At the optB88-vdW level, a neutral Te vacancy (site 6 of 10) in Ge2Bi2Te5 (space group P1) (36-atom cell, from the pure elements) (remark: doubtful: it includes the strain energy of another functional's geometry) shows a defect formation energy of 1.18 eV.